rhombohedral AlBiO3 (No. 161), neutral missing bismuth atom, 40-atom cell, from the pure elements
functional: MACE-MPA-0 (machine-learned potential)
formation enthalpy: 4.48 eV

cubic In4N3P (No. 215), neutral missing phosphorus atom, 32-atom cell, from the pure elements
functional: DFT-PBEsol
formation enthalpy: 0.93 eV

C15 Al2Sr, neutral strontium-on-aluminum antisite defect, 48-atom cell, Sr-rich
functional: DFT-PBEsol
remark: doubtful
formation enthalpy: 1.05 eV

orthorhombic AlGa3N4 (No. 38), neutral missing nitrogen atom (next to 4 Ga), 32-atom cell, from the pure elements
functional: DFT-PBEsol
formation enthalpy: 3.72 eV

hexagonal GaInSe2 (No. 187), neutral selenium-on-gallium antisite defect, 32-atom cell, from the pure elements
functional: PET-OMat-S+D3(BJ) (machine-learned potential)
formation enthalpy: 2.05 eV

monoclinic magnesium metavanadate (No. 12), neutral missing oxygen atom (3-fold site), 27-atom cell, from the pure elements
functional: DFT-r2SCAN
remark: doubtful: it includes the strain energy of another functional's geometry
formation enthalpy: 4.34 eV

orthorhombic Ga4InP5 (No. 44), neutral missing gallium atom (site 1 of 2), 30-atom cell, from the pure elements
functional: DFT (LDA)
remark: doubtful: it includes the strain energy of another functional's geometry
formation enthalpy: 4.59 eV

rhombohedral C4Hf3Ti (No. 166), neutral missing carbon atom (next to 6 Hf), 32-atom cell, from the pure elements
functional: DFT (LDA)
formation enthalpy: 1.50 eV

iridium, neutral carbon in an interstitial position, 27-atom cell, from the pure elements
functional: PW91
remark: doubtful: it includes the strain energy of another functional's geometry
formation enthalpy: 3.47 eV

rhombohedral CGe6Si7 (No. 160), neutral missing silicon atom (site 3 of 7), 42-atom cell, from the pure elements
functional: DFT (LDA)
remark: doubtful: it includes the strain energy of another functional's geometry
formation enthalpy: 0.89 eV

rhombohedral As3Sn4 (No. 166), neutral missing tin atom (3-fold site), 28-atom cell, Sn-rich
functional: DFT-r2SCAN
formation enthalpy: 0.81 eV

tetragonal Hf3O8Zr (No. 121), neutral missing oxygen atom (next to 1 Hf and 1 Zr), 24-atom cell, from the pure elements
functional: DFT-PBE
formation enthalpy: 5.88 eV

trigonal AlGaNP (No. 156), neutral nitrogen self-interstitial, 36-atom cell, from the pure elements
functional: DFT-PBEsol
formation enthalpy: 0.38 eV

orthorhombic aluminium antimonide (No. 36), neutral aluminum self-interstitial, under -1% of biaxial strain in the (10-10) plane, 32-atom cell, Sb-rich
functional: rSCAN
remark: doubtful: it includes the strain energy of another functional's geometry
formation enthalpy: 3.10 eV

InAl2N3 (P3m1), neutral N vacancy (site 3 of 6), 48-atom cell, from the pure elements
functional: AM05
remark: doubtful: it includes the strain energy of another functional's geometry
formation enthalpy: 1.55 eV

trigonal CdMgO6Zn4 (No. 156), neutral missing zinc atom (site 3 of 4), 36-atom cell, from the pure elements
functional: DFT-PBEsol
formation enthalpy: 5.52 eV